First-principles data

With transition-state theory on r2SCAN+rVV10, we obtain for an individual molybdenum atom adsorbed on the (110) surface of tantalum under an equibiaxial compressive strain of 1.5% (remark: not checked against measurements) a hopping rate per path in the easiest direction at 25 °C of 600 s⁻¹, a hopping rate per path in the easiest direction at 100 °C of 53000 s⁻¹, a hopping rate per path in the easiest direction at 250 °C of 8.7e+06 s⁻¹ and a hopping rate per path in the easiest direction at 400 °C of 1.5e+08 s⁻¹.

With transition-state theory on r2SCAN+rVV10, we obtain for a single ruthenium adatom on Cu(100) whose surface layer is a quarter Si (remark: not checked against measurements; the adatom is metastable, as it's lower once it enters or rearranges the surface; functionals disagree on its spin; the added element's arrangement is assumed) a hopping rate per path in the easiest direction at 25 °C of 1.6e-13 s⁻¹, a hopping rate per path in the easiest direction at 100 °C of 2e-08 s⁻¹, a hopping rate per path in the easiest direction at 250 °C of 0.013 s⁻¹ and a hopping rate per path in the easiest direction at 400 °C of 23 s⁻¹.

Calculations on a single Ir adatom on W(110), with half a layer of O in threefold hollows (2×1) with transition-state theory on r2SCAN+rVV10 (remark: this method missed its lab check on barriers) yield a hopping rate per path in the easiest direction at 25 °C of 2.3e-10 s⁻¹, a hopping rate per path in the easiest direction at 100 °C of 5.8e-06 s⁻¹, a hopping rate per path in the easiest direction at 250 °C of 0.60 s⁻¹ and a hopping rate per path in the easiest direction at 400 °C of 360 s⁻¹.

With transition-state theory on r2SCAN+rVV10 with RPBE's prefactor, we obtain for a single molybdenum adatom on Co(0001) whose surface layer is a quarter Ge (remark: not checked against measurements; functionals disagree on its spin; the added element's arrangement is assumed) a hopping rate per path in the easiest direction at 25 °C of 5.1e+06 s⁻¹, a hopping rate per path in the easiest direction at 100 °C of 6.9e+07 s⁻¹, a hopping rate per path in the easiest direction at 250 °C of 1.4e+09 s⁻¹ and a hopping rate per path in the easiest direction at 400 °C of 7.1e+09 s⁻¹.